Simulation summary

Σ37 (743)[-111] symmetric tilt grain boundary in fcc Al by r2SCAN meta-GGA (remark: not checked against measurements) -> work of separation relative to the crystal's relaxed free surfaces 1.53 J/m^2, ideal brittle fracture energy of the perfect lattice on the GB planes 2.17 J/m^2
LuPt2Si [Pnma, No. 62], r2SCAN-optimized geometry, lattice parameters a > b > c by r2SCAN + SOC + Boltzmann transport with a constant mean free path (remark: not checked against measurements) -> orbital magnetoresistance with the field perpendicular to the current (three-axis average, field × mean free path = 100 T nm) 2.3 %, orbital magnetoresistance with the field perpendicular to the current (three-axis average, field × mean free path = 1000 T nm) 59 %, longitudinal orbital MR ratio [ρ(B) − ρ(0)]/ρ(0) at Bℓ = 100 T nm, three-axis mean 0.83 %, longitudinal orbital MR ratio [ρ(B) − ρ(0)]/ρ(0) at Bℓ = 1000 T nm, three-axis mean 20 %
gas-phase dissociative electron attachment e⁻ + CF3CH=CHF → CF3⁻ + CHF=CH, parent molecule: (E)-1,3,3,3-tetrafluoropropene by r2SCAN-D4//ωB97X-D3(BJ) (remark: not checked against measurements) -> thermochemical threshold at 0 K 2.92 eV
bixbyite In2O3, point defect Zn_i by r2SCAN with HSE06 band edges + a hydrogenic model with r2SCAN's band mass (remark: a lower state may be missing; the host's gap may be too narrow) -> ε(2+/+) − Ev 2.50 eV, Ec − ε(2+/+) 0.10 eV, ε(+/0) − Ev 2.58 eV, Ec − ε(+/0) 0.03 eV
amorphous multicomponent oxide with In, Ga and Zn cations in a mole ratio of 10:1:1, O atom (bonded to 3 In; 3.89 Å from the defect) at interstitial H (charge -1; as a hydroxyl; nearest metals Zn at 2.5 Å, In at 2.6 Å, In at 2.7 Å, In at 3.4 Å and In at 3.6 Å) by r2SCAN meta-GGA (remark: not checked against measurements; a learned potential made the glass; it may ionize in a larger cell; metals trap two of the electrons, and in HSE06 such forms are almost never as stable as charge +1; includes a lasting rearrangement of the glass; without the cell's charged background, about 0.2 eV higher per unit of positive charge; with the core hole its sign may differ) -> O 1s binding energy shift in the initial-state approximation, relative to the O mean in the pristine film -0.45 eV, O 1s binding energy shift without final-state effects, relative to the same atom in the absence of the defect -0.01 eV
Mn on the Sc site at the Σ5 (310)[001] symmetric tilt grain boundary of L1_2 Al3Sc, number of solute atoms per unit GB area = 1.89 nm⁻² by r2SCAN + Landauer transport (remark: this method missed its lab check on pure metals' clean boundaries; what a magnetic solute adds depends strongly on the functional; may not be converged) -> excess specific resistance relative to the clean boundary 0.34 fΩ m², areal resistance 2.14 fΩ m², mean electron reflectivity 55.3 %, G/A (Landauer) 0.2588 ×10¹⁵ S/m²
Ba–Ir pair (neutral atoms, isolated), positive sign corresponds to δ+ on Ir, lowest electronic state obtained by scalar-relativistic r2SCAN -> electric dipole moment at an internuclear distance of 1.5 Å -4.98 D, electric dipole moment at an internuclear distance of 1.6 Å -5.26 D, electric dipole moment at an internuclear distance of 1.8 Å -5.83 D, electric dipole moment at an internuclear distance of 2 Å -6.43 D, electric dipole moment at an internuclear distance of 2.2 Å -7.10 D
cubic BN, point defect H_i, q = +1, n_def = 1 × 10²⁰ cm⁻³, no scattering by free carriers by HSE06 (partly with r2SCAN force constants) + T-matrix and Boltzmann transport (remark: the same calculation in r2SCAN missed its lab check on dopants that give free carriers; the defect's scattering is probably a little low; from a small supercell, whose images affect the defect strongly; rough, as an atom is too loosely held to be harmonic) -> relative lowering of the 300 K lattice thermal conductivity 47 %, additional thermal resistivity at 300 K 0.96 m K/kW
beta-Si3N4, point defect Pd_Si, lowest-energy configuration for each charge state by HSE06 hybrid DFT (remark: the spin is unsure; not checked against measurements) -> Ω_rel at q = 0 7.7 Å^3
zincblende AlN with 8.33% B cation substitution, stress-free, Al44B4N48 SQS supercell, one configuration by DFT-LDA (remark: not checked against measurements) -> a-axis length 4.282 Å
single Na atom on freestanding pristine monolayer 1T-ZrS2 by r2SCAN+rVV10 (remark: this method missed its lab check) -> maximum binding energy over all sites, relative to the free atom (positive = bound) 2.62 eV, relative energy of the deepest site (zero: Na atom in its bulk) -1.49 eV
conversion of adsorbed H2O and adsorbed chlorine into adsorbed HCl and adsorbed OH on Mo(110) by rev-vdW-DF2 (remark: not checked against measurements) -> ΔE of reaction with adsorbates at infinite separation 1.05 eV